Simulation summary

- HfIn<sub>2</sub> (space group I4<sub>1</sub>/amd, no. 141), (001) surface, 6.7 Å thick film: DFT (PBEsol) γ<sub>surf</sub> 1.34 J m-2
- Ba3Sr2Pd (space group Immm), (010) surface, 9.3 Å film: r2SCAN meta-GGA γ<sub>surf</sub> 0.35 J m-2
- LiP (space group P2<sub>1</sub>/c, no. 14), (010) surface, 4.9 Å thick film: HSEsol (remark: doubtful: it includes the strain energy of another functional's geometry) γ<sub>surf</sub> 0.70 J m-2
- BaHfP<sub>2</sub> (space group R-3m, no. 166), (11-20) surface, 7.8 Å thick film: HSE06 hybrid DFT (remark: doubtful: it includes the strain energy of another functional's geometry) γ<sub>surf</sub> 0.77 J m-2
- hcp Ba, (10-10) surface, 7.5 Å thick film: DFT (PBEsol) γ<sub>surf</sub> 0.39 J m-2
- Au<sub>8</sub>Al (space group I4/mmm, no. 139), (101) surface, 3.6 Å thick film: r2SCAN meta-GGA γ<sub>surf</sub> 1.07 J m-2
- Ti3MoC3 (space group Cmcm), (001) surface, 10.7 Å film: r²SCAN+SOC (remark: doubtful: it includes the strain energy of another functional's geometry) γ<sub>surf</sub> 1.83 J m-2
- Cu<sub>2</sub>ZnSiS<sub>3</sub>Se (space group Cm, no. 8), (010) surface, 11.1 Å thick film: r²SCAN+D3(BJ) (remark: doubtful: it includes the strain energy of another functional's geometry) γ<sub>surf</sub> 0.80 J m-2
- CaNiAgGe (space group P4/nmm, no. 129), (100) surface, 5.9 Å thick film: DFT (PBEsol) γ<sub>surf</sub> 0.89 J m-2
- TlAuI<sub>6</sub> (space group C2/m, no. 12), (100) surface, 14.4 Å thick film: r2SCAN meta-GGA γ<sub>surf</sub> 0.15 J m-2
- IrAl<sub>3</sub> (space group P4<sub>2</sub>/mnm, no. 136), (100) surface, 16.3 Å thick film: DFT (PBEsol) γ<sub>surf</sub> 2.04 J m-2
- VSn<sub>2</sub> (space group I4/mcm, no. 140), (100) surface, 10.0 Å thick film: MACE-MPA-0 (machine-learned potential) γ<sub>surf</sub> 1.13 J m-2
- LaYGa<sub>2</sub> (space group P4/mmm, no. 123), (110) surface, 10.2 Å thick film: r2SCAN meta-GGA γ<sub>surf</sub> 1.01 J m-2
- Hf5Ru4Co (space group P4/mmm), (101) surface, 9.4 Å film: r²SCAN+rVV10 γ<sub>surf</sub> 3.10 J m-2
- Ca<sub>2</sub>MgS<sub>3</sub> (space group Immm, no. 71), (100) surface, 11.6 Å thick film: r²SCAN+D3(BJ) γ<sub>surf</sub> 1.20 J m-2
- ZrPt<sub>7</sub>Si<sub>2</sub> (space group I4/mmm, no. 139), (100) surface, 4.0 Å thick film: MACE-MPA-0 (machine-learned potential) γ<sub>surf</sub> 1.73 J m-2